Simulation summary

crystal  symmetry  system  method  remark  result
amorphous Si3N4 with 4.3 NH2 and 4.3 NH per nm²  -  surface N atom (bonded to 2 H and Si, and to Cl of the adsorbate; 0.9 Å below the adsorbate-free surface's top heavy atom) beside intact adsorbed Cl2, coverage 0.86 per nm²  PBEsol ΔSCF on r2SCAN+rVV10 geometries  its lab check passed, but had no case like this; one small patch, and a learned potential made the glass; the surface is metastable, as it has a lower form  N 1s core-electron binding energy (CEBE) from the adsorbate-free substrate's vacuum level on a scale anchored to one measured line 403.31 eV; N 1s BE shift from the substrate signal 2.15 eV
the reaction acac* + HCOOH* → Hacac* + HCOO* on Ir(211)  -  Hacac: acetylacetone (enol), acac: acetylacetonate  harmonic transition-state theory on rev-vdW-DF2  this method missed its lab check on barriers; the saddle is mainly another motion than the bond's breaking  log10 of the forward rate constant in s⁻¹ at 200 °C, per site at unit coverages 8.0; log10 of the forward rate constant in s⁻¹ at 300 °C, per site at unit coverages 8.7; log10 of the forward rate constant in s⁻¹ at 400 °C, per site at unit coverages 9.2; log10(k$_{rev}$/s⁻¹) at 300 °C, per site at unit coverages 4.7
Al$_{3}$Zr$_{2}$  Fdd2  r2SCAN-relaxed structure, c < a < b  r2SCAN+SOC  -  average Fermi velocity 4.07 ×10⁵ m/s
reaction RuF5(g) + 5/2 chd(g) → Ru(s) + 5/2 C6H6(g) + 5 HF(g)  -  chd: 1,3-cyclohexadiene  ωB97M-V with measured sublimation enthalpies  this method missed its lab check  Δ$_{r}$H(298 K) -6.43 eV
ionizing collision of an electron with a free CH3CHFCH3 molecule producing CH3CFCH3 + H⁺ + 2e  -  parent molecule: 2-fluoropropane  PBE0-D3(BJ)//ωB97X-D3(BJ)  -  thermochemical threshold at 0 K 17.56 eV
TiN(111) surface with a full O monolayer at bulk-continuation N sites, one in three O present as O-H  -  reaction OH* + Hacac → acac* + H2O (Hacac = acetylacetone (enol)), 0.93 nm² surface unit cell, gas-phase pressure of 10 Pa  transition-state theory on optB88-vdW//r2SCAN+rVV10  r2SCAN+rVV10 missed its lab check on sticking probabilities; a higher saddle may lie on the way  activation energy for reaction out of the adsorbed state from the Arrhenius equation at 250 °C 3.01 eV; log10(k/s⁻¹) from the adsorbed state at 250 °C -15.7; log10(k$_{rev}$/s⁻¹) at 250 °C -6.2; log10 of the reaction probability at 250 °C -23.6
isolated neutral Mn–Rb atom pair  -  in the lowest electronic state located  scalar-relativistic r2SCAN  -  highest occupied molecular orbital (HOMO) energy at r = 0.6 Å -5.62 eV; highest occupied molecular orbital (HOMO) energy at r = 0.7 Å -4.89 eV; highest occupied molecular orbital (HOMO) energy at r = 0.8 Å -5.50 eV; highest occupied molecular orbital (HOMO) energy at r = 0.9 Å -5.61 eV; highest occupied molecular orbital (HOMO) energy at r = 1 Å -4.79 eV; highest occupied molecular orbital (HOMO) energy at r = 1.1 Å -4.25 eV
gas-phase reaction ZrF2Cl2 → ZrF2Cl + Cl  -  -  ωB97M(2)//PBE0-D3(BJ)  not checked against measurements  enthalpy of bond dissociation at 298 K 484.5 kJ mol⁻¹
ruthenium aluminide  Pm$\bar{3}$m  under uniaxial compression along [111], all other stress components relaxed  DFT-r2SCAN  -  strain energy at 0.8% compressive strain 0.9 meV atom⁻¹; strain energy at 2% compressive strain 6.0 meV atom⁻¹; strain energy at 4% compressive strain 25.7 meV atom⁻¹; strain energy at 6% compressive strain 62.2 meV atom⁻¹; strain energy at 8% compressive strain 119.2 meV atom⁻¹; strain energy at 10% compressive strain 200.3 meV atom⁻¹
Ta substitution at Mo paired with a neighbouring H adatom, free-standing 2D 2H-MoTe$_{2}$  -  -  r2SCAN+rVV10  the same atoms are lower as another defect; a lower bound, as the guest's own compounds aren't counted; not checked against measurements  E$_{form}$ (neutral, Mo-rich, Ta ref. bcc Ta, H ref. H$_{2}$ gas) 0.32 eV; E$_{form}$ (neutral, Te-rich, Ta ref. bcc Ta, H ref. H$_{2}$ gas) -0.35 eV
one Re atom on free-standing graphene with a six-atom hole (one ring) whose 6 rim atoms each carry one F  -  -  HSE06+rVV10 on r2SCAN+rVV10 geometries  the same calculation in r2SCAN+rVV10 missed its lab check; a second code binds it more weakly; a lower state that displaces an atom of the sheet isn't counted  binding energy at the most stable site, relative to the free atom (positive = bound) 0.57 eV
the gas-phase reaction Al(CH3CH(CH2)CH3)F2 → Al(CH3CH(CH2)CH3)F + F  -  -  ωB97M-V//PBE0-D3(BJ)  not checked against measurements  Δ$_{r}$H(298 K) 663.0 kJ mol⁻¹
gas-phase reaction ZrCp(NMe2)3 + H2O → Zr(NMe2)3(OH) + CpH  -  -  PBE0-D3(BJ)  not checked against measurements; the barrier from the reactants' complex may be much higher  one-step enthalpic barrier at 298 K, measured from the isolated reactants 69.8 kJ mol⁻¹; ΔS$_{act}$ at 298 K, 1 bar (one step, reactants at infinite separation) -151 J/(mol K)
hexagonal gallium nitride  -  complex formed by interstitial F and the Ga vacancy ($\mathrm{F_{i}}$–$\mathrm{V_{Ga}}$), lowest formation energy configuration for each q  DFT-HSE06  not checked against measurements  ΔE$_{f}$ (q = -1, E$_{F}$ = E$_{VBM}$) at a hydrostatic volume change ΔV/V$_{0}$ = -1.5% 140 meV; ΔE$_{f}$ (q = -1, E$_{F}$ = E$_{VBM}$) at a hydrostatic volume change ΔV/V$_{0}$ = +1.5% -148 meV; E$_{form}$(ε$_{biax}$ = -2%) − E$_{form}$(ε$_{biax}$ = 0), (001) plane, q = -1, E$_{F}$ = E$_{V}$ 177 meV; E$_{form}$(ε$_{biax}$ = +2%) − E$_{form}$(ε$_{biax}$ = 0), (001) plane, q = -1, E$_{F}$ = E$_{V}$ -415 meV; change in defect formation energy at -1% strain under uniaxial stress along [100] for charge state -1, most favorable orientation, Fermi level at the VBM -28 meV; change in defect formation energy at +1% strain under uniaxial stress along [100] for charge state -1, most favorable orientation, Fermi level at the VBM -105 meV
the gas-phase reaction TiCl3(NHEt) → TiCl3(NH2) + C2H4  -  -  ωB97M(2)//PBE0-D3(BJ)  not checked against measurements  ΔH$_{rxn}$ at 298 K 88.8 kJ mol⁻¹
amorphous WO3 with 4.1 OH per nm² (a model of tungsten's native oxide)  -  reaction MoF6 → MoF5* + F*, 1.46 nm² cell, gas at 10 Pa  transition-state theory on HSE06-D3(BJ)//r2SCAN+rVV10  r2SCAN+rVV10 missed its lab check on sticking probabilities; from a constrained structure, not a true saddle; one patch of a glass that a learned potential made; the product can fall back, so it assumes a further step that takes 1 s; with estimated vibrations  log10(r$_{net}$ / s⁻¹) per site at 150 °C, competing reactions neglected -4.2; log10(r$_{net}$ / s⁻¹) per site at 250 °C, competing reactions neglected -5.8; log10(r$_{net}$ / s⁻¹) per site at 350 °C, competing reactions neglected -7.0; log10(r$_{net}$ / s⁻¹) per site at 450 °C, competing reactions neglected -7.7
a-InGaZnO (In:Ga:Zn = 1:3:6)  -  O atom (bonded to 1 In, 1 Ga and 2 Zn; 3.42 Å from the defect) at an O vacancy holding one H (charge -1; as H on metal; the missing O was bonded to 2 Ga and 1 Zn; nearest metals Ga at 1.8 Å, Zn at 2.0 Å, Ga at 2.4 Å, Zn at 2.5 Å and Zn at 3.1 Å)  DFT-r2SCAN  such values missed their lab check; a learned potential made the glass; it may ionize in a larger cell; metals trap two of the electrons, and in HSE06 such forms are almost never as stable as charge +1  nuclear quadrupole coupling constant C_Q of ¹⁷O -2.48 MHz; quadrupolar asymmetry 0.70
the reaction CH3C(CH)NC* → CH3CCH* + CN* on Co/Si-terminated CoSi(100)  -  -  r2SCAN+rVV10//rev-vdW-DF2  the same calculation in rev-vdW-DF2 missed its lab check; the slab's lower magnetic state isn't used  intrinsic activation energy of the surface step, from the adsorbed reactant 0.94 eV
a-InGaZnO (In:Ga:Zn = 5:1:3)  -  Ga atom (bonded to 4 O; 2.79 Å from the defect) at an O vacancy (charge 0; the missing O was bonded to 2 In, 1 Ga and 1 Zn; nearest metals In at 1.6 Å, In at 2.0 Å, Zn at 2.5 Å, Ga at 2.8 Å and Zn at 3.6 Å)  LAK on r2SCAN geometries  such values missed their lab check; a learned potential made the glass  ⁷¹Ga C_Q 17.4 MHz
monoclinic hafnium oxide  P2$_{1}$/c  complex formed by interstitial H and a Sn-for-Hf substitution ($\mathrm{H_{i}}$–$\mathrm{Sn_{Hf}}$), charge 0, spin 1/2, about C1 symmetry, nucleus: O with 3 Hf at 2.11 to 2.25 Å and 1 Sn at 2.18 Å, 2.18 Å from the atom with the most spin  r2SCAN on HSE06 geometries  this charge is never the stable one  ¹⁷O quadrupole coupling constant -1.95 MHz; local spin population from Voronoi analysis 0.045 electrons
one molecule of CH$_{4}$ on a suspended single-layer h-BN nanosheet with a V$_{6}$ pore (one hexagon removed) whose 6 edge atoms are each decorated with one H  -  -  r2SCAN+rVV10  -  zero-point vibrational energy (ZPVE) correction at the penetration transition state, referenced to the free gas 0.124 eV
H* + Co(CH$_{2}$CHCH$_{2}$)(CO)$_{3}$* → CH$_{3}$CHCH$_{2}$* + Co(CO)$_{3}$* on Si-terminated CoSi$_{2}$(111)  -  -  harmonic transition-state theory on optB88-vdW//rev-vdW-DF2  the same calculation in rev-vdW-DF2 missed its lab check on barriers; an adsorbed state has a lower form, perhaps behind a barrier; the path may rise further; a lower path, on which other bonds change too, may exist; only an estimate, as no saddle converged  log10 of the forward rate constant in s⁻¹ at 200 °C, per site at unit coverages 2.9; log10 of the forward rate constant in s⁻¹ at 300 °C, per site at unit coverages 4.6; log10 of the forward rate constant in s⁻¹ at 400 °C, per site at unit coverages 5.8
wurtzite aluminum nitride  -  Hg-for-Al substitution (HgAl), spin-polarized, total moment 1 μB at charge state 0 and 0 μB at charge state -1  DFT-HSE06  -  configuration-coordinate difference ΔQ between the q = 0 and q = -1 equilibrium geometries 2.10 amu^½ Å; largest atomic displacement between the 0 and -1 charge states 0.13 Å
hydroxylated ($\bar{1}$11) surface of monoclinic ZrO$_{2}$ with 4.5 bridging OH groups per nm²  -  surface Zr atom (bonded to 7 O; 1.2 Å below the surface's top heavy atom; one of 3 alike)  r2SCAN ΔSCF on r2SCAN+rVV10 geometries  its lab check passed, but had no case like this; its calibration, in a metal, may not carry over; less sure for a transition metal in a compound  binding energy E$_{b}$ of the zirconium 3d5/2 level with respect to the vacuum level on a scale anchored to one measured peak 186.55 eV